Simulation summary

Crystal  Case  Method  Remark  Result
pair of neutral Tc and Lu atoms in vacuum  lowest electronic state found, head-on collision, vs. center-of-mass energy  scalar-relativistic Hartree-Fock  not checked against measurements  distance of closest approach r_0 at E = 3 eV 1.971 Å; distance of closest approach r_0 at E = 10 eV 1.674 Å; distance of closest approach r_0 at E = 30 eV 1.418 Å; distance of closest approach r_0 at E = 100 eV 1.154 Å; distance of closest approach r_0 at E = 300 eV 0.931 Å; distance of closest approach r_0 at E = 1000 eV 0.702 Å
pair of neutral Ba and Re atoms in vacuum  lowest electronic state found, head-on collision, vs. center-of-mass energy  scalar-relativistic r²SCAN  not checked against measurements; lacks spin-orbit coupling, which matters here  distance of closest approach r_0 at E = 1 eV 2.015 Å; distance of closest approach r_0 at E = 3 eV 1.912 Å; distance of closest approach r_0 at E = 10 eV 1.730 Å; distance of closest approach r_0 at E = 30 eV 1.522 Å; distance of closest approach r_0 at E = 100 eV 1.260 Å
an isolated pair of neutral Ru and Pb atoms  lowest electronic state found, head-on collision, by centre-of-mass energy  scalar-relativistic LDA  not checked against measurements; lacks spin-orbit coupling, which matters here  distance of closest approach r_0 at E = 1 eV 1.917 Å; distance of closest approach r_0 at E = 3 eV 1.857 Å; distance of closest approach r_0 at E = 10 eV 1.715 Å; distance of closest approach r_0 at E = 30 eV 1.514 Å; distance of closest approach r_0 at E = 100 eV 1.249 Å
pair of neutral Sn and Sb atoms in vacuum  lowest electronic state found, head-on collision, vs. center-of-mass energy  scalar-relativistic LDA  not checked against measurements  distance of closest approach r_0 at E = 1 eV 1.962 Å; distance of closest approach r_0 at E = 3 eV 1.887 Å; distance of closest approach r_0 at E = 10 eV 1.726 Å; distance of closest approach r_0 at E = 30 eV 1.508 Å; distance of closest approach r_0 at E = 100 eV 1.235 Å; distance of closest approach r_0 at E = 300 eV 0.992 Å
pair of neutral F and Kr atoms in vacuum  lowest electronic state found, head-on collision, vs. center-of-mass energy  scalar-relativistic r²SCAN  not checked against measurements  distance of closest approach r_0 at E = 1 eV 1.800 Å; distance of closest approach r_0 at E = 3 eV 1.609 Å; distance of closest approach r_0 at E = 10 eV 1.346 Å; distance of closest approach r_0 at E = 30 eV 1.101 Å; distance of closest approach r_0 at E = 100 eV 0.861 Å; distance of closest approach r_0 at E = 300 eV 0.654 Å
pair of neutral B and Fe atoms in vacuum  lowest electronic state found, head-on collision, vs. center-of-mass energy  scalar-relativistic CCSD(T)  not checked against measurements  distance of closest approach r_0 at E = 1 eV 1.311 Å; distance of closest approach r_0 at E = 3 eV 1.227 Å; distance of closest approach r_0 at E = 10 eV 1.066 Å; distance of closest approach r_0 at E = 30 eV 0.886 Å; distance of closest approach r_0 at E = 100 eV 0.678 Å; distance of closest approach r_0 at E = 300 eV 0.4964 Å
pair of neutral Ge and Kr atoms in vacuum  lowest electronic state found, head-on collision, vs. center-of-mass energy  scalar-relativistic ωB97M-V  not checked against measurements  distance of closest approach r_0 at E = 1 eV 2.273 Å; distance of closest approach r_0 at E = 3 eV 2.002 Å; distance of closest approach r_0 at E = 10 eV 1.685 Å; distance of closest approach r_0 at E = 30 eV 1.395 Å; distance of closest approach r_0 at E = 100 eV 1.083 Å; distance of closest approach r_0 at E = 300 eV 0.827 Å
pair of neutral K and Lu atoms in vacuum  lowest electronic state found, head-on collision, vs. center-of-mass energy  scalar-relativistic r²SCAN  not checked against measurements  distance of closest approach r_0 at E = 1000 eV 0.595 Å; distance of closest approach r_0 at E = 3000 eV 0.4247 Å
pair of neutral Kr and W atoms in vacuum  lowest electronic state found, head-on collision, vs. center-of-mass energy  scalar-relativistic MP2  not checked against measurements; lacks spin-orbit coupling, which matters here  distance of closest approach r_0 at E = 1 eV 2.387 Å; distance of closest approach r_0 at E = 3 eV 2.083 Å; distance of closest approach r_0 at E = 10 eV 1.752 Å; distance of closest approach r_0 at E = 30 eV 1.483 Å; distance of closest approach r_0 at E = 100 eV 1.183 Å
pair of neutral Mn and Sn atoms in vacuum  lowest electronic state found, head-on collision, vs. center-of-mass energy  scalar-relativistic LDA  not checked against measurements  distance of closest approach r_0 at E = 1 eV 1.865 Å; distance of closest approach r_0 at E = 3 eV 1.777 Å; distance of closest approach r_0 at E = 10 eV 1.598 Å; distance of closest approach r_0 at E = 30 eV 1.374 Å; distance of closest approach r_0 at E = 100 eV 1.102 Å; distance of closest approach r_0 at E = 300 eV 0.846 Å
pair of neutral Xe and Ta atoms in vacuum  lowest electronic state found, head-on collision, vs. center-of-mass energy  scalar-relativistic CCSD(T)  not checked against measurements  distance of closest approach r_0 at E = 300 eV 1.013 Å; distance of closest approach r_0 at E = 1000 eV 0.752 Å
pair of neutral B and Na atoms in vacuum  lowest electronic state found, head-on collision, vs. center-of-mass energy  scalar-relativistic CCSD(T)  not checked against measurements  distance of closest approach r_0 at E = 1000 eV 0.2343 Å; distance of closest approach r_0 at E = 3000 eV 0.1268 Å
pair of neutral V and Mn atoms in vacuum  lowest electronic state found, head-on collision, vs. center-of-mass energy  scalar-relativistic LDA  not checked against measurements  distance of closest approach r_0 at E = 1000 eV 0.506 Å; distance of closest approach r_0 at E = 3000 eV 0.3409 Å
pair of neutral Ga and Tl atoms in vacuum  lowest electronic state found, head-on collision, vs. center-of-mass energy  scalar-relativistic CCSD(T)  not checked against measurements  distance of closest approach r_0 at E = 300 eV 0.925 Å
pair of neutral Na and Re atoms in vacuum  lowest electronic state found, head-on collision, vs. center-of-mass energy  scalar-relativistic CCSD(T)  not checked against measurements; lacks spin-orbit coupling, which matters here; less sure, as one determinant describes the pair poorly  distance of closest approach r_0 at E = 1 eV 2.282 Å
pair of neutral Al and Ni atoms in vacuum  lowest electronic state found, head-on collision, vs. center-of-mass energy  scalar-relativistic LDA  not checked against measurements  distance of closest approach r_0 at E = 1 eV 1.514 Å; distance of closest approach r_0 at E = 3 eV 1.441 Å; distance of closest approach r_0 at E = 10 eV 1.287 Å; distance of closest approach r_0 at E = 30 eV 1.092 Å; distance of closest approach r_0 at E = 100 eV 0.868 Å; distance of closest approach r_0 at E = 300 eV 0.660 Å
pair of neutral Sb and Ir atoms in vacuum  lowest electronic state found, head-on collision, vs. center-of-mass energy  scalar-relativistic PBE0  not checked against measurements; lacks spin-orbit coupling, which matters here  distance of closest approach r_0 at E = 1 eV 1.899 Å; distance of closest approach r_0 at E = 3 eV 1.838 Å; distance of closest approach r_0 at E = 10 eV 1.700 Å; distance of closest approach r_0 at E = 30 eV 1.513 Å; distance of closest approach r_0 at E = 100 eV 1.258 Å; distance of closest approach r_0 at E = 300 eV 1.008 Å
pair of neutral Li and Bi atoms in vacuum  lowest electronic state found, head-on collision, vs. center-of-mass energy  scalar-relativistic ωB97M-V  not checked against measurements; lacks spin-orbit coupling, which matters here  distance of closest approach r_0 at E = 1 eV 1.874 Å; distance of closest approach r_0 at E = 3 eV 1.697 Å; distance of closest approach r_0 at E = 10 eV 1.377 Å; distance of closest approach r_0 at E = 30 eV 1.087 Å; distance of closest approach r_0 at E = 100 eV 0.806 Å
an isolated pair of neutral Ar and Pb atoms  lowest electronic state found, head-on collision, by centre-of-mass energy  scalar-relativistic Hartree-Fock  not checked against measurements; lacks spin-orbit coupling, which matters here  distance of closest approach r_0 at E = 1 eV 2.502 Å; distance of closest approach r_0 at E = 3 eV 2.173 Å; distance of closest approach r_0 at E = 10 eV 1.818 Å; distance of closest approach r_0 at E = 30 eV 1.502 Å; distance of closest approach r_0 at E = 100 eV 1.164 Å
an isolated pair of neutral Mn and Sb atoms  lowest electronic state found, head-on collision, by centre-of-mass energy  scalar-relativistic ωB97M-V  not checked against measurements  distance of closest approach r_0 at E = 1000 eV 0.615 Å; distance of closest approach r_0 at E = 3000 eV 0.4377 Å
pair of neutral Ti and Re atoms in vacuum  lowest electronic state found, head-on collision, vs. center-of-mass energy  scalar-relativistic Hartree-Fock  not checked against measurements; lacks spin-orbit coupling, which matters here  distance of closest approach r_0 at E = 10 eV 1.580 Å; distance of closest approach r_0 at E = 30 eV 1.307 Å; distance of closest approach r_0 at E = 100 eV 1.059 Å
pair of neutral Ge and Sn atoms in vacuum  lowest electronic state found, head-on collision, vs. center-of-mass energy  scalar-relativistic CCSD(T)  not checked against measurements  distance of closest approach r_0 at E = 1 eV 1.902 Å; distance of closest approach r_0 at E = 3 eV 1.798 Å; distance of closest approach r_0 at E = 10 eV 1.609 Å; distance of closest approach r_0 at E = 30 eV 1.381 Å; distance of closest approach r_0 at E = 100 eV 1.117 Å; distance of closest approach r_0 at E = 300 eV 0.891 Å
pair of neutral Si and Cl atoms in vacuum  lowest electronic state found, head-on collision, vs. center-of-mass energy  scalar-relativistic MP2  not checked against measurements  distance of closest approach r_0 at E = 1000 eV 0.4221 Å; distance of closest approach r_0 at E = 3000 eV 0.2563 Å
pair of neutral Os and Au atoms in vacuum  lowest electronic state found, head-on collision, vs. center-of-mass energy  scalar-relativistic ωB97M-V  not checked against measurements  distance of closest approach r_0 at E = 300 eV 1.016 Å; distance of closest approach r_0 at E = 1000 eV 0.780 Å; distance of closest approach r_0 at E = 3000 eV 0.590 Å